compound & space group & case & theory & remark & highest Γ-point phonon frequency [cm⁻¹] \\
\hline
SnBi & I-4m2 & +3.6% biaxial strain in the (100) plane, other dimensions held & GGA-PBEsol & without LO-TO splitting & 76 \\